First-principles data

[r2SCAN+rVV10] Rb2Hg3Br8 (Cm): theoretical density = 5.14 g/cm^3, energy above the lowest-energy combination of other phases = 30 meV atom⁻¹, cohesive energy = 2.20 eV per atom
[r2SCAN] ZrTiN2 (R-3m), dilute La solute: Zr-site substitutional solution enthalpy of La = -0.24 eV, enthalpy of solution of La substituting for Zr at the solubility limit = 1.86 eV, volume change per La atom substituting for Zr = 9.7 Å³
[HSE06] In2V2O7 (C2/m): magnetic moment per atom = 0.18 Bohr magnetons per atom
[r2SCAN] Nb-W-Mo compound Nb₄W₂Mo₃ (No. 139), slab: large (remark: +0.76 eV on another face): E_ads(C) from r2SCAN = 0.40 eV
[r2SCAN+U] Mo2O3 (R-3c), neutral Mo vacancy: change in total cell magnetization due to one vacancy = 0.00 μ_B
[r2SCAN] hafnium carbide (Hf₄C₃) (No. 166): theoretical density = 12.51 g/cm^3, energy above the lowest-energy combination of other phases = 36 meV atom⁻¹, cohesive energy = 7.85 eV per atom, total DOS at the Fermi energy = 0.37 per eV per atom
[r2SCAN] PbZrO4 (P2/c), (010) surface: VBM depth below vacuum = 7.24 eV
[r2SCAN] aluminum bismuth antimonide (Al₂BiSb) (No. 122): bulk modulus B_0 = 50 GPa
[r2SCAN] Ca-Cu-Sn compound Ca₃Cu₄Sn₄ (No. 71), (112) surface plane: surface energy σ = 0.90 J m⁻²
[r2SCAN, against HSE06's band edges] Y2MoO6 (C2/c), interstitial N: donor ionisation energy (E_C − E_D) = 1.85 eV, acceptor ionization energy = 2.31 eV, depth ΔE of the deepest defect level from the closer of E_c and E_v = 1.58 eV
[r2SCAN+rVV10, without spin-orbit coupling, over all directions] Ca2ZnS3 (Cc): electron effective mass = 0.61 m0
[r2SCAN+rVV10] NaZnPO4 (P21/c), (10-2) surface: surface energy σ = 0.62 J m⁻²